Calculated properties

With r²SCAN+rVV10, we obtain for the band of the bend of OH bonded to Si (mixed with the Si-O stretch of OH bonded to Si; motion of the slab's own bonds; the lower in wavenumber of 2 such; 2 modes per cell) at the reacting site after the step O-H* + O-Ru(C5H5)* → (O)2Ru* + CpH (earlier: RuCp2 binds at O-H and loses Cp as CpH) on amorphous SiO2 with 4.1 OH per nm² (1.5 nm² cell) (remark: one small patch, and a learned potential made the glass; the product may have lower forms) a share of the named motion in the band of 66 %.